First-principles data

When Ca2AuN in Cmcm is calculated with PBEsol+D3, the calculated band gap is 0.00 eV.
When Ga_Ge in TiGeSi in F222, No. 22 (1 in every 12 substituted) is calculated with DFT (PBE), the substitution energy is 0.15 eV.
We ran r2SCAN+rVV10 on MnNb2TiP2 in Pmn21, No. 31 and found that its net moment is 0.39 μB per atom.
When 2H-WTe2 is calculated with DFT-LDA, the calculated smallest direct gap is 1.109 eV.
We ran LDA+U on Zn_Na in FeNaO2 in C2/m, No. 12 (1 in every 8 substituted) and found that its net spin moment of the cell is 1 μB and its largest spin moment on one atom is 4.173 μB.
We ran r2SCAN+D3(BJ) on B1 LaSe(110) surface (8.5-Å-thick slab) and found that its work function is 2.31 eV.
We ran r2SCAN+D3(BJ) on ReWMo2P4I4 in Pm and found that its volume is 22.4 Å³ per atom.
When V_O^0 (next to 3 La, 3 Lu and 6 O) in Lu2Y2La2O9 in P3m1, No. 156 (supercell of 45 atoms) is calculated with HSE06+D3(BJ)-ATM, the calculated widest gap near the Fermi level is 2.788 eV and the calculated gap between filled and empty levels is 1.873 eV.
When Cl substituting for Se (next to 3 Nb) in NbWSe2Te2 in P3m1 (1 in 8) is calculated with PBE+D3(BJ), the substitution energy is -0.88 eV.
When V_Te^0 (next to 3 As) in Ge2As2Te5 in P-3m1, No. 164 (supercell of 36 atoms) is calculated with rVV10 (remark: doubtful: the moment doesn't fit the electron count, so bands are partly filled on this k-mesh), the net spin moment of the cell is 1.556 μB and the largest spin moment on one atom is 0.158 μB.
We ran DFT (PBEsol) on a (0001) thin film of Ni2Fe3 (~8 Å thick ({111} of the parent cubic lattice), outermost Fe replaced by Ru) and found that its density of states within about 0.2 eV of the Fermi level is 1.107 states/eV per atom, its spin polarisation near the Fermi level is -50.41 % and its largest spin moment on one atom is 2.832 μB.
When Ga2GeTe(11-20) surface in R3m, No. 160 (8.3-Å-thick slab) is calculated with PBE+D3(BJ), the ionization potential is 4.62 eV.
When In2AlSb3 in P3m1 is calculated with PBE0@PBE, the calculated band gap is 1.60 eV.
We ran CHGNet 0.3.0+D3(BJ) (machine-learned potential) on an ultrathin sheet of WSSe in R3m, No. 160 (number of layers: 2) and found that its cleavage energy is 0.56 J/m².
We ran rSCAN on wurtzite BeSe(11-20) surface in P63mc, No. 186 (7.3-Å-thick slab) and found that its electron affinity is 2.86 eV.
When the (001) surface of wulfenite (PbMoO4) in I41/a (12.0 Å film) is calculated with B3LYP, the electron affinity is 3.88 eV.
We ran DFT (PBEsol) on ordered Cd0.5Hg0.5S in P3m1, No. 156 (remark: doubtful: the gap is so narrow that the bands may be crossed or inverted) and found that its calculated band gap is 0.12 eV.
When ordered Mg0.5Zn0.5Te in P3m1, No. 156 is calculated with DFT (PBE) (remark: doubtful: it includes the strain energy of another functional's geometry), the energy of formation is -0.64 eV per atom.
We ran DFT-LDA on diamond cubic Sn and found that its density of states within about 0.4 eV of the Fermi level is 0.088 states/eV per atom.
We ran PET-OMat-S (machine-learned potential) on HfTaSe4 in P2/m, No. 10 (remark: doubtful: it includes the strain energy of another functional's geometry) and found that its energy of formation is -1.02 eV per atom.
We ran optB88-vdW on an ultrathin sheet of Sb2Te3 in R-3m, No. 166 (number of layers: 3) and found that its cleavage energy is 0.40 J/m².
When NiAs-type VP(10-10) surface in P63/mmc, No. 194 (10.9-Å-thick slab) is calculated with DFT-LDA, the net moment is 0.00 μB per atom.
When Al_In^0 (site 1 of 2) in ordered In0.5Al0.5As in Ima2, No. 46 (32-atom cell, μi = μi(pure element)) is calculated with MACE-MPA-0 (machine-learned potential), the defect formation energy is -0.41 eV.
When hexagonal CdSe(11-20) surface (8.6-Å-thick slab) is calculated with PBE+D3(BJ), the ionization potential is 5.94 eV. Measurements on CdSe (wurtzite, P63mc) find an ionisation energy of 6.62 eV (photothreshold).